MACE-MPA-0 (machine-learned potential) gives tetragonal In2NP (space group P-4m2) a volume of 20 Å³ per atom.

DFT-PBE predicts that trigonal SnCdAu3 (space group P3m1) (+3.6% shear strain between [11-20] and [0001]) has a density of states within about 0.2 eV of the Fermi level of 0.288 states/eV per atom.